Task: estimate the r2SCAN+rVV10 with HSE06 band edges result for a substitutional F impurity at the Se site in In₃AsSe₆ in P1̄ (Wyck. 2i, x/a = 0.26, y/b = 0.95, z/c = 0.09).
Answer: transition level above valence band (+1/-1) 0.98 eV and transition level below conduction band (+1/-1) 0.43 eV

Task: estimate the HSE06 hybrid DFT result for a Li-on-Ge antisite defect in Li₂CaGeO₄ in I4̄2m.
Answer: transition level above valence band (+3/+2) 0.72 eV, transition level below conduction band (+3/+2) 5.45 eV, transition level above valence band (0/-1) 1.73 eV, transition level below conduction band (0/-1) 4.44 eV, transition level above valence band (-1/-3) 3.16 eV and transition level below conduction band (-1/-3) 3.02 eV

Q: What does HSE06 hybrid DFT give for Br on Se's site in Sr4Se3S in P4/mmm (site 1c at 0.5 0.5 0)?
A: The transition level above valence band (+1/0) is 3.05 eV and the transition level below conduction band (+1/0) is 0.05 eV.

Q: What does r2SCAN+rVV10 with HSE06 band edges give for a Se vacancy in BaLaAgSe₂S in Cmcm (remark: further charges may be stable)?
A: The transition level above valence band (+2/+1) is 1.05 eV, the transition level below conduction band (+2/+1) is 1.26 eV, the transition level above valence band (+1/0) is 1.45 eV and the transition level below conduction band (+1/0) is 0.86 eV.

Task: estimate the HSE06 hybrid DFT result for a substitutional Ni impurity at the Zn site in ordered ZnSe₀.₇₅S₀.₂₅ in R3m (on the 3a site, fractional coordinates 0, 0, 0.25).
Answer: transition level above valence band (0/-1) 1.85 eV and transition level below conduction band (0/-1) 0.62 eV

Task: estimate the r2SCAN+rVV10 with HSE06 band edges result for Br on S's site in ZrS3 in Cmcm (site 4c at 0 0.72 0.25).
Answer: transition level above valence band (+1/-1) 1.45 eV and transition level below conduction band (+1/-1) 0.37 eV

Task: estimate the HSE06 hybrid DFT result for a substitutional Sn impurity at the C site in beta-SiC.
Answer: transition level above valence band (+3/+2) 0.18 eV, transition level below conduction band (+3/+2) 2.05 eV, transition level above valence band (+2/+1) 0.51 eV, transition level below conduction band (+2/+1) 1.72 eV, transition level above valence band (+1/0) 0.96 eV and transition level below conduction band (+1/0) 1.27 eV

Task: estimate the HSE06 hybrid DFT result for a substitutional S impurity at the Se site in AlSiSe₃ in P3̄1m.
Answer: transition level above valence band (0/-2) 2.22 eV and transition level below conduction band (0/-2) 0.29 eV

Task: estimate the r2SCAN+rVV10 with HSE06 band edges result for a Cu-on-Zn antisite defect in kesterite AgCuZnSnSe₄.
Answer: transition level above valence band (0/-1) 0.15 eV and transition level below conduction band (0/-1) 0.64 eV

Q: What does HSE06 hybrid DFT give for an Ag vacancy in AgSO₃F in P2₁ (on the 2a site, fractional coordinates 0.21, 0, 0.19) (remark: further charges may be stable)?
A: The transition level above valence band (0/-1) is 0.60 eV and the transition level below conduction band (0/-1) is 3.80 eV.

Task: estimate the HSE06 hybrid DFT result for a substitutional Ta impurity at the Ga site in ZnInGaO₄ in R3m (remark: further charges may be stable).
Answer: transition level above valence band (+2/+1) 2.92 eV, transition level below conduction band (+2/+1) 0.11 eV, transition level above valence band (+1/0) 3.00 eV and transition level below conduction band (+1/0) 0.03 eV

Q: What does HSE06 hybrid DFT give for a substitutional P impurity at the Si site in BaSi₂O₂N₂ in Pbcn?
A: The transition level above valence band (+1/0) is 4.40 eV and the transition level below conduction band (+1/0) is 0.03 eV.